Calculated properties

When aluminate sodalite Ca₄Al₆O₁₂S is calculated with r2SCAN meta-GGA, the formation energy is -3.24 eV per atom. We ran r2SCAN meta-GGA on ScTi₂Sn [Cmcm, no. 63] (face: (1 3 1)) and found that its surface energy of the lowest termination of (131) is 1.50 J/m². We ran r2SCAN meta-GGA on the (100) ordered Ta₀.₅Nb₀.₅Tc surface [Fm3̄m, no. 225] and found that its work function is 3.19 eV. We ran r2SCANh on GaTi₇O₁₆ [Immm, no. 71] and found that its volume is 10.3 Å³ per atom. When Ga4Se3S [Cm] is calculated with the study of doping limits (r2SCAN+rVV10, against HSE06's band edges), the p-type doping limit above the valence-band top is -0.57 eV. We ran r2SCAN+rVV10 on InZr₂Te₄ [P3̄m1, no. 164] and found that its bulk modulus is 33 GPa. When the (113̄) Ca₂CrNbO₆ surface [P2₁/c, no. 14] is calculated with DFT (PBEsol), the surface energy is 1.39 J/m². We ran r2SCAN+rVV10 on Ho₂Ni₂In [Cmmm, no. 65] (remark: 4f moments left out) and found that its magnetic moment is 0.00 μB per atom. When the (311) Heusler Ni₂NbGa surface (spin polarisation off) is calculated with r2SCAN meta-GGA, the work function is 4.45 eV. When the (331) ScTaOs₂ surface [Fm3̄m, no. 225] is calculated with r2SCAN meta-GGA, the surface energy is 3.06 J/m². When Bi3InTe6 [R3m] is calculated with HSE06+D3, the formation energy is -0.28 eV per atom. We ran HSE06 hybrid DFT on Ba₈Ti₃Nb₄O₂₄ [P3m1, no. 156] and found that its formation energy is -3.08 eV per atom.